Calculated properties

Pd2Cu2Sn in C2/m by DFT (PBEsol) -> bulk modulus B 158 GPa
SrSiCl6 in Fm-3m, on the lattice of BaSiCl6 by hybrid DFT (HSE06) -> me* 0.47 mₑ
Ag5Al4 in Immm, -2.4% biaxial strain in the (010) plane by LAK -> density of electronic states g(E) within roughly 0.2 eV on either side of the Fermi level 0.314 states/eV per atom
ScTaBi in I4/mmm by DFT (PBEsol) -> ΔHf -0.30 eV atom⁻¹
SrRh2Si2 in I4/mmm by DFT (PBEsol) -> second-order elastic constant C33 128.8 GPa, second-order elastic constant C44 81.60 GPa, ω_max(Γ) of the simulation cell 368.0 cm-1, ν (Hill average) 0.213, polycrystalline longitudinal sound velocity 5.645 km/s, vt (polycrystal) 3.409 km/s
ErTi2Ga4 in I4/mmm, +1% biaxial strain in the (001) plane by DFT (PBEsol) (remark: doubtful: the cell may not be fully relaxed) -> mean in-plane normal stress in the tension-positive convention 2.328 GPa
LaAlO in P4/nmm, +2% biaxial strain in the (001) plane by rSCAN -> density of electronic states g(E) within roughly 0.2 eV on either side of the Fermi level 0.495 states/eV per atom
RuCrCoGa in F-43m by PBEsol+DMFT -> calculated bandgap 0.00 eV
Ga3NAs2 in P3m1, on the lattice of Ga3NP2 by hybrid DFT (HSE06) -> density of electronic states g(E) within roughly 0.4 eV on either side of the Fermi level 0.042 states/eV per atom
Fe3Mn2Pt4Au3 in P2/m, on the lattice of Fe3Mn2Pt4Ni3 by DFT (r2SCAN) -> density of electronic states g(E) within roughly 0.4 eV on either side of the Fermi level 0.612 states/eV per atom, spin polarization near the Fermi level -26.49 %, largest local magnetic moment (spin contribution) 3.648 μB
Ba4O3 in R-3m by MACE-MPA-0 (machine-learned potential) (remark: without LO-TO splitting) -> ω_max(Γ) 276 cm-1
GaAlBAs2P in P1, P1 order with 56% unlike pairs by PET-OMat-S+D3(BJ) (machine-learned potential) -> Hill shear modulus 51.57 GPa, Hill-averaged Young's modulus 130.2 GPa, ω_max(Γ) of the simulation cell 622.3 cm-1, ΔE vs. C2 order -0.646 meV per atom, ν (Hill average) 0.262, HV (empirical estimate) 7.787 GPa
Sc3SbSe2Te4 in Pm by HSE06+D3 -> optical absorption threshold at 10 per micron 2.262 eV, reflectivity R(λ = 589 nm) 36.30 %, refractive index at 589 nm 4.026, refractive index at 193 nm 1.425, extinction coefficient κ (λ = 193 nm) 1.768
CsAlTe2 in Ama2 by hybrid DFT (HSE06) -> ΔHf -0.97 eV atom⁻¹
Ru2Pt7 in P-31m by DFT (PBEsol) -> atomic volume 14.6 A^3/atom
WCo2 in C2/m, at 12 GPa by HISS -> calculated bandgap 0.00 eV
InGaWO6 in P-31c by DFT (r2SCAN) -> atomic volume 11.4 A^3/atom
Au4TeSeS6 in P1 by DFT-LDA (remark: doubtful) -> hole eff. mass (directional harmonic avg.) 1.097 mₑ
Co7Ga in I4/mmm by MACE-MPA-0 (machine-learned potential) (remark: without LO-TO splitting) -> ω_max(Γ) 236 cm-1
Cs2PF6 in Fm-3m by AM05 (remark: doubtful: it includes the strain energy of another functional's geometry) -> ΔHf -2.51 eV atom⁻¹
Co6TiSi4 in P-6m2 by MS2 -> density of electronic states g(E) within roughly 0.4 eV on either side of the Fermi level 0.673 states/eV per atom
Cd3Hg2Se2Te3 in Cm, +0.8% biaxial strain in the (001) plane by DFT (r2SCAN) -> ΔE vs. the undeformed cell 0.838 meV per atom, mean in-plane normal stress in the tension-positive convention 0.593 GPa
Ti6Nb3FeCo2 in Cmmm by DFT (PBEsol) -> unit cell dimension a 4.225 angstrom, lattice parameter b 12.63 angstrom, c-axis length 6.645 angstrom, ρ 6.928 g/cm3, mean nearest-neighbour (NN) spacing 2.617 angstrom
C4H20B4Cl2N2O6 in P-1, +0.8% uniaxial strain along [010] by DD-RSH-CAM -> calculated lowest direct bandgap 8.345 eV